Computed values

formula  case  method  remark  Bi p level center in the VB relative to the VBM [eV]  bottom of the Bi p level in the valence band (above the valence band edge) [eV]  upper edge of the Bi p band in the valence band, relative to the VBM [eV]  Bi p-level occupancy in the valence band [%]  share on Bi of the Bi p level in the valence band [%]
Bi-doped diamond (Fd-3m) with [Bi] = 5.5×10²¹ cm⁻³ (3.12 at.% on C sites)  periodic neutral impurities, r2SCAN lattice of the undoped host, spin-orbit coupling neglected  r2SCAN meta-GGA  not checked against measurements; its carriers are neither clearly free nor bound  -1.58  -1.90  -1.17  100  27